crystal	symmetry	system	theory	remark	vacuum work function [eV]
TaWMo2	Imm2	(010) surface, 4.5 Å film	hybrid DFT (HSE06)	-	4.56
intermetallic ZrAgAl(100) surface	Cmcm, No. 63	9.3 Å slab	DFT (LDA)	-	3.41
intermetallic NbAu<sub>2</sub>Zn<sub>3</sub>(110) surface	P4/mmm, No. 123	8.1 Å slab	HISS	-	4.43
intermetallic YAuIn(10-10) surface	P-62m, No. 189	6.6 Å slab	DFT-PBEsol	-	3.48
intermetallic Y<sub>3</sub>Ni<sub>2</sub>Zn(101) surface	P4/mmm, No. 123	12.9 Å slab	HISS	-	3.45
intermetallic Zr<sub>2</sub>AuZn(110) surface	P4/mmm, No. 123	8.7 Å slab	rev-vdW-DF2	-	4.08
zirconium tantalum carbide (ZrTaC<sub>2</sub>)	Pmmn, No. 59	(010) surface, 9.1 Å slab	optB88-vdW	doubtful	3.59
vanadium iron antimonide (VFeSb)	P6<sub>3</sub>/mmc, No. 194	(11-20) surface, 4.3 Å slab	DFT (r2SCAN)	doubtful	4.27
intermetallic MgLa<sub>2</sub>(110) surface	P4/mmm, No. 123	7.9 Å slab	HSEsol	-	3.11
intermetallic VNi(110) surface	P4/nmm, No. 129	10.4 Å slab	DFT (r2SCAN)	-	4.75
intermetallic Ru<sub>2</sub>Al<sub>3</sub>(110) surface	I4/mmm, No. 139	6.5 Å slab	r2SCAN+rVV10	-	4.66
intermetallic SrCa<sub>2</sub>Zn<sub>2</sub>Ga<sub>2</sub>(11-20) surface	R-3m, No. 166	11.2 Å slab	DFT (LDA)	-	2.87